Relaxed structures from a DFT study of these cases:
- the etch step (*Ge)2(*GeBr)GeBr + F2(g) → (*Ge)2GeBrF + *GeBrF (F2 breaking the Ge-Ge dimer bond) on Ge(100)-(2×1), with one Br on each dimer atom
- the etch step F2(g) → 2 F (near the surface, with no covalent bond to it), with none of the surface's bonds parted (the first reaction of F2 near the Ge-Ge dimer bond of (*Ge)2(*GeBr)GeBr) on Ge(100)-(2×1), with one Br on each dimer atom

They can include metastable forms, forms that only their symmetry keeps from distorting, and reference structures, such as a clean host or a free molecule. Many lattices were held, and may come from another functional. Learned potentials proposed many of the starting structures, and made any amorphous part.

A slab (8 Br, 2 F, 56 Ge and 16 H atoms), relaxed in r2SCAN+rVV10 with the first 32 atoms held:
82
Lattice="11.3135 0 0 0 11.3135 0 0 0 27.5" pbc="T T F"
H 3.677 0.849 6.007
H 9.331 0.846 6
H 4.808 1.98 6.007
H 10.467 1.982 6
H 0.846 3.674 6
H 6.505 3.677 6.007
H 1.982 4.811 6
H 7.637 4.808 6.007
H 3.674 6.503 6
H 9.334 6.505 6.007
H 4.811 7.639 6
H 10.465 7.637 6.007
H 0.849 9.334 6.007
H 6.503 9.331 6
H 1.98 10.465 6.007
H 7.639 10.467 6
Ge 2.828 0 6.937
Ge 8.485 0 6.937
Ge 0 2.828 6.937
Ge 5.657 2.828 6.937
Ge 2.828 5.657 6.937
Ge 8.485 5.657 6.937
Ge 0 8.485 6.937
Ge 5.657 8.485 6.937
Ge 1.414 1.414 8.352
Ge 7.071 1.414 8.352
Ge 4.243 4.243 8.352
Ge 9.899 4.243 8.352
Ge 1.414 7.071 8.352
Ge 7.071 7.071 8.352
Ge 4.243 9.899 8.352
Ge 9.899 9.899 8.352
Ge 11.293 0.021 9.761
Ge 2.81 2.846 9.764
Ge 8.503 2.81 9.766
Ge 0.022 5.635 9.761
Ge 5.638 5.676 9.762
Ge 2.848 8.465 9.764
Ge 8.468 8.502 9.764
Ge 5.677 11.293 9.762
Ge 4.245 1.414 11.103
Ge 7.07 4.244 11.106
Ge 9.902 7.068 11.103
Ge 1.416 9.903 11.1
Ge 9.899 1.413 11.254
Ge 1.414 4.241 11.252
Ge 4.245 7.069 11.253
Ge 7.072 9.899 11.252
Ge 2.831 0.001 12.48
Ge 5.657 2.828 12.486
Ge 8.486 5.657 12.485
Ge 0.003 8.485 12.475
Ge 11.312 2.83 12.712
Ge 2.831 5.653 12.71
Ge 5.66 8.485 12.713
Ge 8.483 11.312 12.713
Ge 1.477 1.352 14.024
Ge 7.012 1.478 14.032
Ge 4.305 4.179 14.032
Ge 9.833 4.302 14.032
Ge 7.129 7.002 14.034
Ge 1.356 7.135 14.019
Ge 9.967 9.836 14.025
Ge 4.184 9.963 14.027
Ge 5.138 0.522 15.287
Ge 3.35 2.304 15.287
Ge 7.964 3.348 15.299
Ge 6.177 5.129 15.297
Ge 10.812 6.165 15.287
Ge 9.022 7.949 15.274
Ge 2.309 9.007 15.281
Ge 0.528 10.791 15.281
Br 0.083 5.613 17.439
Br 11.301 0.018 17.456
Br 2.823 2.827 17.467
Br 8.51 2.828 17.468
Br 5.631 5.681 17.458
Br 2.84 8.482 17.46
Br 8.489 8.564 17.453
Br 5.673 11.3 17.465
F 8.553 6.504 18.933
F 8.582 5.357 19.86

A slab (8 Br, 2 F, 56 Ge and 16 H atoms), relaxed in r2SCAN+rVV10 with the first 32 atoms held:
82
Lattice="11.3135 0 0 0 11.3135 0 0 0 27.5" pbc="T T F"
H 3.677 0.849 6.007
H 9.331 0.846 6
H 4.808 1.98 6.007
H 10.467 1.982 6
H 0.846 3.674 6
H 6.505 3.677 6.007
H 1.982 4.811 6
H 7.637 4.808 6.007
H 3.674 6.503 6
H 9.334 6.505 6.007
H 4.811 7.639 6
H 10.465 7.637 6.007
H 0.849 9.334 6.007
H 6.503 9.331 6
H 1.98 10.465 6.007
H 7.639 10.467 6
Ge 2.828 0 6.937
Ge 8.485 0 6.937
Ge 0 2.828 6.937
Ge 5.657 2.828 6.937
Ge 2.828 5.657 6.937
Ge 8.485 5.657 6.937
Ge 0 8.485 6.937
Ge 5.657 8.485 6.937
Ge 1.414 1.414 8.352
Ge 7.071 1.414 8.352
Ge 4.243 4.243 8.352
Ge 9.899 4.243 8.352
Ge 1.414 7.071 8.352
Ge 7.071 7.071 8.352
Ge 4.243 9.899 8.352
Ge 9.899 9.899 8.352
Ge 11.292 0.022 9.761
Ge 2.81 2.847 9.764
Ge 8.503 2.811 9.765
Ge 0.02 5.637 9.762
Ge 5.637 5.677 9.761
Ge 2.848 8.466 9.764
Ge 8.467 8.504 9.765
Ge 5.677 11.295 9.762
Ge 4.247 1.418 11.105
Ge 7.072 4.247 11.104
Ge 9.902 7.072 11.105
Ge 1.414 9.903 11.1
Ge 9.902 1.418 11.254
Ge 1.417 4.245 11.252
Ge 4.247 7.073 11.252
Ge 7.075 9.905 11.253
Ge 2.832 0.001 12.477
Ge 5.659 2.834 12.486
Ge 8.488 5.658 12.484
Ge 0.002 8.49 12.48
Ge 8.488 0.006 12.714
Ge 0.003 2.833 12.712
Ge 2.832 5.659 12.71
Ge 5.664 8.487 12.709
Ge 1.477 1.351 14.024
Ge 7.015 1.486 14.032
Ge 4.314 4.192 14.034
Ge 9.837 4.305 14.031
Ge 7.137 7.011 14.03
Ge 1.356 7.137 14.023
Ge 9.965 9.841 14.028
Ge 4.184 9.964 14.021
Ge 5.147 0.515 15.287
Ge 3.361 2.301 15.271
Ge 7.967 3.355 15.299
Ge 6.187 5.142 15.298
Ge 10.796 6.182 15.279
Ge 9.012 7.966 15.284
Ge 2.314 9.007 15.281
Ge 0.528 10.789 15.286
Br 2.745 2.834 17.447
Br 11.305 0.01 17.462
Br 8.481 2.81 17.471
Br 0.018 5.641 17.455
Br 5.646 5.673 17.466
Br 2.846 8.461 17.455
Br 8.482 8.493 17.463
Br 5.683 11.266 17.45
F 4.769 2.789 19.033
F 5.869 2.785 20.004

A slab (8 Br, 2 F, 56 Ge and 16 H atoms), relaxed in r2SCAN+rVV10 with the first 32 atoms held:
82
Lattice="11.3135 0 0 0 11.3135 0 0 0 27.5" pbc="T T F"
H 3.677 0.849 6.007
H 9.331 0.846 6
H 4.808 1.98 6.007
H 10.467 1.982 6
H 0.846 3.674 6
H 6.505 3.677 6.007
H 1.982 4.811 6
H 7.637 4.808 6.007
H 3.674 6.503 6
H 9.334 6.505 6.007
H 4.811 7.639 6
H 10.465 7.637 6.007
H 0.849 9.334 6.007
H 6.503 9.331 6
H 1.98 10.465 6.007
H 7.639 10.467 6
Ge 2.828 0 6.937
Ge 8.485 0 6.937
Ge 0 2.828 6.937
Ge 5.657 2.828 6.937
Ge 2.828 5.657 6.937
Ge 8.485 5.657 6.937
Ge 0 8.485 6.937
Ge 5.657 8.485 6.937
Ge 1.414 1.414 8.352
Ge 7.071 1.414 8.352
Ge 4.243 4.243 8.352
Ge 9.899 4.243 8.352
Ge 1.414 7.071 8.352
Ge 7.071 7.071 8.352
Ge 4.243 9.899 8.352
Ge 9.899 9.899 8.352
Ge 0.003 5.652 9.748
Ge 5.661 11.312 9.749
Ge 11.296 0.017 9.759
Ge 2.833 2.849 9.767
Ge 8.501 2.812 9.766
Ge 5.639 5.676 9.783
Ge 2.853 8.46 9.766
Ge 8.465 8.481 9.768
Ge 4.283 1.441 11.141
Ge 7.078 4.236 11.132
Ge 9.875 7.031 11.139
Ge 1.416 9.897 11.097
Ge 9.9 1.415 11.242
Ge 1.445 4.299 11.196
Ge 7.017 9.872 11.197
Ge 4.242 7.076 11.279
Ge 0.009 8.457 12.463
Ge 2.854 11.307 12.461
Ge 5.706 2.846 12.572
Ge 0.073 2.864 12.609
Ge 8.471 5.609 12.57
Ge 8.451 11.244 12.611
Ge 2.808 5.681 12.742
Ge 5.636 8.511 12.743
Ge 1.508 1.404 13.926
Ge 9.914 9.809 13.925
Ge 7.023 1.314 14.018
Ge 10.005 4.294 14.017
Ge 4.272 4.198 14.065
Ge 7.122 7.045 14.061
Ge 1.354 7.199 14.091
Ge 4.117 9.965 14.089
F 7.167 4.153 14.878
Ge 0.378 10.939 15.099
Ge 5.109 0.504 15.325
Ge 3.335 2.307 15.301
Ge 8.431 2.887 15.276
Ge 10.812 6.208 15.325
Ge 9.01 7.983 15.301
Ge 2.131 9.187 15.352
Ge 5.65 5.672 15.463
Br 4.21 7.139 16.545
F 6.255 5.055 16.979
Br 10.836 0.47 17.073
Br 2.792 2.842 17.474
Br 0.054 5.665 17.492
Br 8.469 8.523 17.473
Br 5.653 11.255 17.49
Br 8.39 2.926 17.554
Br 2.093 9.221 17.688

A slab (8 Br, 2 F, 56 Ge and 16 H atoms), relaxed in r2SCAN+rVV10 with the first 32 atoms held:
82
Lattice="11.3135 0 0 0 11.3135 0 0 0 27.5" pbc="T T F"
H 3.677 0.849 6.007
H 9.331 0.846 6
H 4.808 1.98 6.007
H 10.467 1.982 6
H 0.846 3.674 6
H 6.505 3.677 6.007
H 1.982 4.811 6
H 7.637 4.808 6.007
H 3.674 6.503 6
H 9.334 6.505 6.007
H 4.811 7.639 6
H 10.465 7.637 6.007
H 0.849 9.334 6.007
H 6.503 9.331 6
H 1.98 10.465 6.007
H 7.639 10.467 6
Ge 2.828 0 6.937
Ge 8.485 0 6.937
Ge 0 2.828 6.937
Ge 5.657 2.828 6.937
Ge 2.828 5.657 6.937
Ge 8.485 5.657 6.937
Ge 0 8.485 6.937
Ge 5.657 8.485 6.937
Ge 1.414 1.414 8.352
Ge 7.071 1.414 8.352
Ge 4.243 4.243 8.352
Ge 9.899 4.243 8.352
Ge 1.414 7.071 8.352
Ge 7.071 7.071 8.352
Ge 4.243 9.899 8.352
Ge 9.899 9.899 8.352
Ge 11.292 0.021 9.762
Ge 2.811 2.846 9.764
Ge 8.503 2.81 9.766
Ge 0.021 5.637 9.761
Ge 5.637 5.677 9.762
Ge 2.847 8.466 9.765
Ge 8.467 8.503 9.765
Ge 5.678 11.293 9.762
Ge 4.245 1.414 11.105
Ge 7.069 4.244 11.106
Ge 9.901 7.068 11.104
Ge 1.41 9.9 11.103
Ge 9.899 1.414 11.254
Ge 1.416 4.243 11.252
Ge 4.243 7.069 11.254
Ge 7.071 9.899 11.254
Ge 5.655 2.829 12.487
Ge 8.488 5.655 12.483
Ge 11.312 8.485 12.483
Ge 2.829 11.311 12.479
Ge 8.484 0 12.714
Ge 0.001 2.83 12.71
Ge 2.829 5.655 12.714
Ge 5.659 8.482 12.711
Ge 1.476 1.349 14.026
Ge 7.01 1.48 14.033
Ge 4.311 4.187 14.04
Ge 9.836 4.301 14.032
Ge 7.136 7.005 14.029
Ge 1.352 7.132 14.028
Ge 9.961 9.837 14.031
Ge 4.179 9.958 14.023
Ge 5.149 0.503 15.293
Ge 3.364 2.293 15.276
Ge 7.966 3.348 15.299
Ge 6.187 5.137 15.297
Ge 10.794 6.176 15.287
Ge 9.01 7.961 15.289
Ge 2.308 9.005 15.284
Ge 0.524 10.789 15.288
Br 2.728 2.83 17.449
Br 5.7 11.238 17.448
Br 11.305 0.017 17.464
Br 8.492 2.801 17.467
Br 0.017 5.634 17.463
Br 5.658 5.707 17.457
Br 2.846 8.462 17.456
Br 8.493 8.5 17.467
F 4.784 2.811 18.919
F 5.942 2.826 19.838

A slab (8 Br, 2 F, 56 Ge and 16 H atoms), relaxed in r2SCAN+rVV10 with the first 32 atoms held:
82
Lattice="11.3135 0 0 0 11.3135 0 0 0 27.5" pbc="T T F"
H 3.677 0.849 6.007
H 9.331 0.846 6
H 4.808 1.98 6.007
H 10.467 1.982 6
H 0.846 3.674 6
H 6.505 3.677 6.007
H 1.982 4.811 6
H 7.637 4.808 6.007
H 3.674 6.503 6
H 9.334 6.505 6.007
H 4.811 7.639 6
H 10.465 7.637 6.007
H 0.849 9.334 6.007
H 6.503 9.331 6
H 1.98 10.465 6.007
H 7.639 10.467 6
Ge 2.828 0 6.937
Ge 8.485 0 6.937
Ge 0 2.828 6.937
Ge 5.657 2.828 6.937
Ge 2.828 5.657 6.937
Ge 8.485 5.657 6.937
Ge 0 8.485 6.937
Ge 5.657 8.485 6.937
Ge 1.414 1.414 8.352
Ge 7.071 1.414 8.352
Ge 4.243 4.243 8.352
Ge 9.899 4.243 8.352
Ge 1.414 7.071 8.352
Ge 7.071 7.071 8.352
Ge 4.243 9.899 8.352
Ge 9.899 9.899 8.352
Ge 11.288 0.022 9.761
Ge 2.814 2.846 9.765
Ge 8.498 2.812 9.765
Ge 0.025 5.636 9.761
Ge 5.636 5.674 9.765
Ge 2.85 8.46 9.763
Ge 8.463 8.511 9.762
Ge 5.677 11.296 9.766
Ge 4.249 1.42 11.113
Ge 7.065 4.241 11.114
Ge 9.901 7.075 11.089
Ge 1.412 9.898 11.09
Ge 9.89 1.416 11.252
Ge 1.424 4.242 11.252
Ge 4.245 7.067 11.259
Ge 7.069 9.903 11.26
Ge 5.658 2.829 12.517
Ge 8.488 5.668 12.466
Ge 0 8.486 12.469
Ge 2.828 11.303 12.467
Ge 8.474 0.011 12.726
Ge 11.312 2.83 12.694
Ge 2.84 5.646 12.726
Ge 5.659 8.483 12.715
Ge 1.466 1.341 13.996
Ge 9.838 4.311 13.997
Ge 7.129 6.993 14.022
Ge 1.353 7.132 14.013
Ge 9.958 9.836 14.016
Ge 4.186 9.97 14.019
Ge 6.998 1.475 14.079
Ge 4.318 4.183 14.081
Ge 5.13 0.49 15.344
Ge 3.334 2.276 15.27
Ge 7.982 3.367 15.286
Ge 6.19 5.156 15.348
Ge 10.786 6.185 15.26
Ge 9.005 7.964 15.269
Ge 2.31 9.001 15.264
Ge 0.528 10.779 15.263
Br 8.914 2.729 17.336
F 6.533 2.785 17.421
Br 2.472 2.88 17.367
F 4.801 2.891 17.449
Br 5.657 5.99 17.413
Br 5.664 10.993 17.42
Br 11.296 5.697 17.46
Br 2.758 8.452 17.455
Br 8.577 8.522 17.461
Br 0.05 11.27 17.469

A slab (8 Br, 2 F, 56 Ge and 16 H atoms), relaxed in r2SCAN+rVV10 with the first 32 atoms held:
82
Lattice="11.3135 0 0 0 11.3135 0 0 0 27.5" pbc="T T F"
H 3.677 0.849 6.007
H 9.331 0.846 6
H 4.808 1.98 6.007
H 10.467 1.982 6
H 0.846 3.674 6
H 6.505 3.677 6.007
H 1.982 4.811 6
H 7.637 4.808 6.007
H 3.674 6.503 6
H 9.334 6.505 6.007
H 4.811 7.639 6
H 10.465 7.637 6.007
H 0.849 9.334 6.007
H 6.503 9.331 6
H 1.98 10.465 6.007
H 7.639 10.467 6
Ge 2.828 0 6.937
Ge 8.485 0 6.937
Ge 0 2.828 6.937
Ge 5.657 2.828 6.937
Ge 2.828 5.657 6.937
Ge 8.485 5.657 6.937
Ge 0 8.485 6.937
Ge 5.657 8.485 6.937
Ge 1.414 1.414 8.352
Ge 7.071 1.414 8.352
Ge 4.243 4.243 8.352
Ge 9.899 4.243 8.352
Ge 1.414 7.071 8.352
Ge 7.071 7.071 8.352
Ge 4.243 9.899 8.352
Ge 9.899 9.899 8.352
Ge 11.294 0.02 9.761
Ge 2.81 2.848 9.765
Ge 8.504 2.809 9.765
Ge 0.021 5.635 9.761
Ge 5.637 5.677 9.762
Ge 2.848 8.465 9.764
Ge 8.467 8.504 9.764
Ge 5.677 11.293 9.762
Ge 4.245 1.415 11.103
Ge 7.07 4.243 11.104
Ge 9.901 7.067 11.101
Ge 1.415 9.902 11.101
Ge 9.901 1.413 11.254
Ge 1.413 4.242 11.254
Ge 4.246 7.071 11.254
Ge 7.071 9.899 11.252
Ge 2.83 0.002 12.479
Ge 5.657 2.829 12.484
Ge 8.486 5.656 12.482
Ge 0.001 8.484 12.476
Ge 8.482 0.001 12.712
Ge 11.312 2.829 12.713
Ge 2.83 5.656 12.71
Ge 5.659 8.486 12.714
Ge 1.478 1.353 14.026
Ge 7.011 1.481 14.032
Ge 4.305 4.182 14.03
Ge 9.832 4.303 14.03
Ge 7.131 7.003 14.03
Ge 1.355 7.138 14.021
Ge 9.965 9.838 14.023
Ge 4.182 9.965 14.027
Ge 5.136 0.524 15.285
Ge 3.35 2.307 15.288
Ge 7.962 3.353 15.297
Ge 6.176 5.133 15.292
Ge 10.81 6.166 15.286
Ge 9.021 7.95 15.272
Ge 2.308 9.01 15.282
Ge 0.525 10.792 15.282
Br 0.076 5.615 17.441
Br 11.29 0.018 17.455
Br 2.822 2.826 17.469
Br 8.503 2.837 17.468
Br 5.626 5.683 17.453
Br 2.841 8.483 17.46
Br 8.48 8.56 17.45
Br 5.682 11.296 17.458
F 8.54 6.509 18.967
F 8.558 5.375 19.905

A slab (8 Br, 2 F, 56 Ge and 16 H atoms), relaxed in r2SCAN+rVV10 with the first 32 atoms held:
82
Lattice="11.3135 0 0 0 11.3135 0 0 0 27.5" pbc="T T F"
H 3.677 0.849 6.007
H 9.331 0.846 6
H 4.808 1.98 6.007
H 10.467 1.982 6
H 0.846 3.674 6
H 6.505 3.677 6.007
H 1.982 4.811 6
H 7.637 4.808 6.007
H 3.674 6.503 6
H 9.334 6.505 6.007
H 4.811 7.639 6
H 10.465 7.637 6.007
H 0.849 9.334 6.007
H 6.503 9.331 6
H 1.98 10.465 6.007
H 7.639 10.467 6
Ge 2.828 0 6.937
Ge 8.485 0 6.937
Ge 0 2.828 6.937
Ge 5.657 2.828 6.937
Ge 2.828 5.657 6.937
Ge 8.485 5.657 6.937
Ge 0 8.485 6.937
Ge 5.657 8.485 6.937
Ge 1.414 1.414 8.352
Ge 7.071 1.414 8.352
Ge 4.243 4.243 8.352
Ge 9.899 4.243 8.352
Ge 1.414 7.071 8.352
Ge 7.071 7.071 8.352
Ge 4.243 9.899 8.352
Ge 9.899 9.899 8.352
Ge 11.293 0.021 9.762
Ge 2.808 2.849 9.765
Ge 8.505 2.81 9.764
Ge 0.02 5.636 9.762
Ge 5.636 5.678 9.762
Ge 2.848 8.466 9.764
Ge 8.467 8.504 9.764
Ge 5.677 11.293 9.762
Ge 4.244 1.415 11.102
Ge 7.071 4.244 11.102
Ge 9.9 7.069 11.103
Ge 1.412 9.9 11.101
Ge 9.899 1.414 11.254
Ge 1.413 4.244 11.255
Ge 4.244 7.073 11.254
Ge 7.071 9.9 11.253
Ge 2.829 0.002 12.478
Ge 5.657 2.831 12.481
Ge 8.485 5.657 12.481
Ge 0 8.486 12.48
Ge 8.483 0.003 12.712
Ge 11.311 2.832 12.714
Ge 2.828 5.66 12.711
Ge 5.658 8.487 12.713
Ge 1.473 1.351 14.025
Ge 7.01 1.483 14.03
Ge 4.311 4.191 14.027
Ge 9.832 4.305 14.032
Ge 7.134 7.01 14.027
Ge 1.35 7.135 14.027
Ge 9.962 9.84 14.026
Ge 4.178 9.964 14.025
Ge 5.142 0.516 15.289
Ge 3.361 2.304 15.268
Ge 7.961 3.354 15.295
Ge 6.182 5.141 15.292
Ge 10.788 6.182 15.285
Ge 9.005 7.968 15.285
Ge 2.307 9.007 15.285
Ge 0.522 10.791 15.287
Br 2.763 2.847 17.449
Br 11.301 0.02 17.462
Br 8.472 2.816 17.468
Br 0.01 5.638 17.461
Br 5.64 5.685 17.456
Br 2.839 8.467 17.459
Br 8.469 8.51 17.458
Br 5.665 11.281 17.459
F 4.793 2.828 19.017
F 5.907 2.845 19.973

A slab (8 Br, 2 F, 56 Ge and 16 H atoms), relaxed in r2SCAN+rVV10 with the first 32 atoms held:
82
Lattice="11.3135 0 0 0 11.3135 0 0 0 27.5" pbc="T T F"
H 3.677 0.849 6.007
H 9.331 0.846 6
H 4.808 1.98 6.007
H 10.467 1.982 6
H 0.846 3.674 6
H 6.505 3.677 6.007
H 1.982 4.811 6
H 7.637 4.808 6.007
H 3.674 6.503 6
H 9.334 6.505 6.007
H 4.811 7.639 6
H 10.465 7.637 6.007
H 0.849 9.334 6.007
H 6.503 9.331 6
H 1.98 10.465 6.007
H 7.639 10.467 6
Ge 2.828 0 6.937
Ge 8.485 0 6.937
Ge 0 2.828 6.937
Ge 5.657 2.828 6.937
Ge 2.828 5.657 6.937
Ge 8.485 5.657 6.937
Ge 0 8.485 6.937
Ge 5.657 8.485 6.937
Ge 1.414 1.414 8.352
Ge 7.071 1.414 8.352
Ge 4.243 4.243 8.352
Ge 9.899 4.243 8.352
Ge 1.414 7.071 8.352
Ge 7.071 7.071 8.352
Ge 4.243 9.899 8.352
Ge 9.899 9.899 8.352
Ge 11.289 0.024 9.766
Ge 2.828 2.841 9.763
Ge 8.51 2.804 9.77
Ge 0.005 5.641 9.755
Ge 5.634 5.68 9.764
Ge 2.844 8.469 9.764
Ge 8.475 8.485 9.762
Ge 5.673 11.309 9.756
Ge 4.27 1.432 11.137
Ge 7.068 4.245 11.104
Ge 9.883 7.042 11.137
Ge 1.412 9.902 11.104
Ge 1.405 4.234 11.202
Ge 7.081 9.908 11.201
Ge 9.9 1.413 11.27
Ge 4.238 7.076 11.253
Ge 2.834 0.005 12.481
Ge 5.688 2.867 12.539
Ge 8.447 5.627 12.539
Ge 11.31 8.476 12.482
Ge 0.03 2.846 12.691
Ge 2.776 5.658 12.665
Ge 5.656 8.54 12.661
Ge 8.469 11.282 12.691
Ge 1.474 1.346 14.017
Ge 7 1.425 14.033
Ge 4.197 4.176 13.999
Ge 9.888 4.315 14.034
Ge 1.351 7.136 14.03
Ge 7.135 7.118 13.996
Ge 9.97 9.838 14.017
Ge 4.176 9.961 14.025
F 9.94 1.373 15.1
Ge 5.122 0.512 15.299
Ge 3.331 2.288 15.302
Ge 8.67 2.643 15.33
Ge 5.763 5.551 15.259
Ge 10.799 6.193 15.304
Ge 9.024 7.984 15.302
Ge 2.293 9.021 15.278
Ge 0.518 10.797 15.282
F 7.027 4.296 15.533
Br 5.26 6.055 17.423
Br 2.813 2.859 17.472
Br 0.02 5.639 17.475
Br 8.454 8.503 17.471
Br 2.739 8.576 17.494
Br 0.096 11.219 17.505
Br 5.673 11.287 17.47
Br 8.609 2.704 17.615
